Simulation summary

DFT (r2SCAN) predicts that monoclinic Ag<sub>2</sub>ZnSiTeS<sub>3</sub> [No. 8] has a κ<sub>L</sub> along a at 300 K (BTE, r2SCAN) of 0.91 W/m·K, a b-axis lattice thermal conductivity at 300 K from the Boltzmann transport equation with r2SCAN of 1.10 W/m·K, a lattice thermal conductivity along [001] at 300 K obtained by solving the BTE with r2SCAN force constants of 0.78 W/m·K, a Λ at κ<sub>cum</sub>/κ<sub>L</sub> = 0.5 (r2SCAN phonon BTE, 300 K) of 11.8 nm, an average LTC at 300 K excluding isotope scattering, from r2SCAN Boltzmann transport calculations of 0.92 W/m·K and a Γ<sub>4ph</sub>/Γ<sub>total</sub> of heat-carrying phonons at 300 K (r2SCAN, BTE) of 23.7 %.